Crystal & Symmetry & System & Method & Remark & Surface energy [J/m²] \\
\hline
IrCr$_5$ & P4/mmm, No. 123 & (110) surface, 8.0 Å slab & optB88-vdW & doubtful: it includes the strain energy of another functional's geometry & 3.12 \\
Al$_3$Ti$_4$ & P6$_3$/m, No. 176 & (0001) surface, 9.0 Å slab & SG4 & doubtful: it includes the strain energy of another functional's geometry & 1.98 \\
TiZnBi & I4/mmm & (001) surface, 13.7 Å film & HSE & doubtful: it includes the strain energy of another functional's geometry & 0.29 \\
NbTa$_2$CN$_2$ & P3m1, No. 156 & (11$\bar{2}$0) surface, 4.4 Å slab & r²SCAN & - & 3.19 \\
V3S4 & C2/m & (110) surface, 15.3 Å film & GGA-PBEsol & not the ground state & 1.13 \\
Y3Fe4Ga4 & I-43m & (001) surface, 7.3 Å film & GGA-PBEsol & - & 1.70 \\
Co$_3$U$_2$Si & P6$_3$/mmc, No. 194 & (10$\bar{1}$0) surface, 4.4 Å slab & rVV10 & doubtful: it includes the strain energy of another functional's geometry & 2.25 \\
ordered PbSe$_{0.75}$Te$_{0.25}$ & P4/mmm, No. 123 & (110) surface, 15.5 Å slab & vdW-DF3-opt2 & doubtful: it includes the strain energy of another functional's geometry & 0.34 \\
Al$_3$TaTi$_2$ & Cmmm, No. 65 & (010) surface, 11.9 Å slab & HISS & doubtful: it includes the strain energy of another functional's geometry & 1.87 \\
AlAgBaH$_6$ & F$\bar{4}$3m, No. 216 & (110) surface, 8.1 Å slab & PET-MAD-S 1.6 (machine-learned potential) & - & 0.39 \\
potassium azide & R$\bar{3}$m, No. 166 & (11$\bar{2}$0) surface, 4.1 Å slab & PET-OMat-S (machine-learned potential) & - & 0.14 \\
ZrCs$_2$Cl$_4$Br$_2$ & C2/m, No. 12 & (100) surface, 12.8 Å slab & r²SCAN & - & 0.11 \\